{"compound": "ScCoC2", "space_group": "P4/nmm", "method": "r²SCAN+rVV10", "near-Fermi-level density of states (DOS, window half-width ≈ 0.2 eV) [states/eV per atom]": 0.137}
{"compound": "intermetallic LaCo4Al3", "space_group": "R-3m, #166", "system": "constrained to the LaPt4Al3 lattice", "method": "optB88-vdW", "near-Fermi-level density of states (DOS, window half-width ≈ 0.2 eV) [states/eV per atom]": 1.252}
{"compound": "intermetallic W2Nb", "space_group": "Cmmm, #65", "system": "constrained to the W2Mo lattice", "method": "DFT-r2SCAN", "near-Fermi-level density of states (DOS, window half-width ≈ 0.2 eV) [states/eV per atom]": 0.406, "direction-averaged Drude plasma frequency [eV]": 7.729, "ρ × λ (directional average) [10⁻¹⁶ Ω m²]": 8.099}
{"compound": "Ti2Cu2InGa", "space_group": "P-6m2", "method": "rVV10", "near-Fermi-level density of states (DOS, window half-width ≈ 0.2 eV) [states/eV per atom]": 0.953}
{"compound": "intermetallic SrMg2Sn2", "space_group": "I4/mmm, #139", "system": "[110] axis strained uniaxially by -1.2%", "method": "rev-vdW-DF2", "near-Fermi-level density of states (DOS, window half-width ≈ 0.2 eV) [states/eV per atom]": 0.395, "strain energy [meV per atom]": 0.584, "uniaxial stress (+ tensile, − compressive) [GPa]": -0.546}
{"compound": "Nb5Cr", "space_group": "Cmmm", "system": "at 20 GPa", "method": "DFT-r2SCAN", "near-Fermi-level density of states (DOS, window half-width ≈ 0.2 eV) [states/eV per atom]": 1.102}
{"compound": "AuCuSb", "space_group": "F-43m", "method": "MS-B86bl", "near-Fermi-level density of states (DOS, window half-width ≈ 0.2 eV) [states/eV per atom]": 0.330, "average v_F [10⁵ m/s]": 9.635}
{"compound": "PtSeTe", "space_group": "C2/m", "method": "HSE06+D3(BJ)", "near-Fermi-level density of states (DOS, window half-width ≈ 0.2 eV) [states/eV per atom]": 0.268}
{"compound": "Sn3Ge4C", "space_group": "P3m1, #156", "system": "at a pressure of 1.5 GPa", "method": "DFT-r2SCAN", "near-Fermi-level density of states (DOS, window half-width ≈ 0.2 eV) [states/eV per atom]": 0.125}
{"compound": "GeSi3", "space_group": "R-3, #148", "system": "(0001) biaxial strain, ε = -0.5%", "method": "DFT-PBEsol", "near-Fermi-level density of states (DOS, window half-width ≈ 0.2 eV) [states/eV per atom]": 0.139, "strain energy [meV per atom]": 0.514, "average in-plane normal stress (+ tensile, − compressive) [GPa]": -0.898}
{"compound": "intermetallic Mg2Pd3Zn", "space_group": "P4/mmm, #123", "method": "DFT-HSE06", "near-Fermi-level density of states (DOS, window half-width ≈ 0.2 eV) [states/eV per atom]": 0.247}
{"compound": "Ti2VAu", "space_group": "P42/mmc", "method": "HISS", "near-Fermi-level density of states (DOS, window half-width ≈ 0.2 eV) [states/eV per atom]": 0.557}
{"compound": "C15b Laves phase Cu4SnMg", "method": "DFT-HSE06", "near-Fermi-level density of states (DOS, window half-width ≈ 0.2 eV) [states/eV per atom]": 0.123}
{"compound": "ZrSi2CGe2", "space_group": "Imm2, #44", "method": "rev-vdW-DF2", "remark": "doubtful", "near-Fermi-level density of states (DOS, window half-width ≈ 0.2 eV) [states/eV per atom]": 0.394}
{"compound": "iridium tungsten oxide (IrWO5)", "space_group": "Amm2, #38", "method": "DFT-r2SCAN", "near-Fermi-level density of states (DOS, window half-width ≈ 0.2 eV) [states/eV per atom]": 0.232}
{"compound": "WTa2CO2", "space_group": "Amm2, #38", "system": "constrained to the Ta2WCN2 lattice", "method": "DFT-HSE06", "near-Fermi-level density of states (DOS, window half-width ≈ 0.2 eV) [states/eV per atom]": 0.397}
{"compound": "intermetallic PtAg3", "space_group": "Pm-3m, #221", "system": "at a pressure of 2 GPa", "method": "SCAN", "remark": "doubtful", "near-Fermi-level density of states (DOS, window half-width ≈ 0.2 eV) [states/eV per atom]": 0.264}
{"compound": "Ga4In2AuAgLa2", "space_group": "C2, #5", "system": "(001) biaxial strain, ε = +1.6%", "method": "DFT-PBEsol", "near-Fermi-level density of states (DOS, window half-width ≈ 0.2 eV) [states/eV per atom]": 0.294, "average in-plane normal stress (+ tensile, − compressive) [GPa]": 2.236}
{"compound": "intermetallic CaScPt2Ga2", "space_group": "P-3m1, #164", "method": "DFT-r2SCAN", "near-Fermi-level density of states (DOS, window half-width ≈ 0.2 eV) [states/eV per atom]": 0.531, "direction-averaged Drude plasma frequency [eV]": 5.196, "intraband plasma frequency ω_p (E ∥ ab) [eV]": 5.753, "ω_p ∥ c [eV]": 3.849, "ρ × λ (directional average) [10⁻¹⁶ Ω m²]": 11.56, "bulk resistivity × MFP, basal plane [10⁻¹⁶ Ω m²]": 9.591}
{"compound": "intermetallic IrAl5", "space_group": "Pmmm, #47", "system": "(010) biaxial strain, ε = +1.6%", "method": "optB88-vdW", "near-Fermi-level density of states (DOS, window half-width ≈ 0.2 eV) [states/eV per atom]": 0.357}
{"compound": "A15 Nb3Ge", "space_group": "Pm-3n, #223", "method": "MS2", "near-Fermi-level density of states (DOS, window half-width ≈ 0.2 eV) [states/eV per atom]": 1.398}
{"compound": "LiS8", "space_group": "P-1", "method": "r²SCAN+D3(BJ)", "near-Fermi-level density of states (DOS, window half-width ≈ 0.2 eV) [states/eV per atom]": 0.227}
{"compound": "Si5CGe4", "space_group": "R3m", "system": "-2% uniaxial strain along [0001]", "method": "OFR2", "near-Fermi-level density of states (DOS, window half-width ≈ 0.2 eV) [states/eV per atom]": 0.060}
{"compound": "MgNb2Si2", "space_group": "P4/mbm", "method": "optB88-vdW", "near-Fermi-level density of states (DOS, window half-width ≈ 0.2 eV) [states/eV per atom]": 0.642}
{"compound": "Re3S3Se2Te", "space_group": "P3m1, #156", "method": "DFT (LDA)", "near-Fermi-level density of states (DOS, window half-width ≈ 0.2 eV) [states/eV per atom]": 0.825, "largest local spin magnetic moment μ_spin [Bohr magnetons]": 0.045}
{"compound": "LiAg2Si", "space_group": "Fm-3m", "method": "SCAN", "near-Fermi-level density of states (DOS, window half-width ≈ 0.2 eV) [states/eV per atom]": 0.227, "average v_F [10⁵ m/s]": 11.63}
{"compound": "intermetallic TaNb2Cr2Mo", "space_group": "Cmmm, #65", "system": "(010) biaxial strain, ε = -1.2%", "method": "AM05", "near-Fermi-level density of states (DOS, window half-width ≈ 0.2 eV) [states/eV per atom]": 0.780}
{"compound": "vanadium selenide (VSe2)", "space_group": "P63mc, #186", "system": "constrained to the VS2 lattice", "method": "HSE06+D3(BJ)", "near-Fermi-level density of states (DOS, window half-width ≈ 0.2 eV) [states/eV per atom]": 0.545}
{"compound": "tungsten zinc silicide (W6ZnSi)", "space_group": "Pm-3, #200", "method": "DFT-r2SCAN", "near-Fermi-level density of states (DOS, window half-width ≈ 0.2 eV) [states/eV per atom]": 0.357}
{"compound": "intermetallic LaPt4Pd", "space_group": "P-6m2, #187", "method": "AM05+SOC", "near-Fermi-level density of states (DOS, window half-width ≈ 0.2 eV) [states/eV per atom]": 0.736}
{"compound": "intermetallic Y2ZrIn2", "space_group": "Immm, #71", "method": "LAK", "near-Fermi-level density of states (DOS, window half-width ≈ 0.2 eV) [states/eV per atom]": 1.031}
{"compound": "Cu3Al5", "space_group": "Cmm2", "method": "DFT-PBEsol", "remark": "doubtful", "near-Fermi-level density of states (DOS, window half-width ≈ 0.2 eV) [states/eV per atom]": 0.312}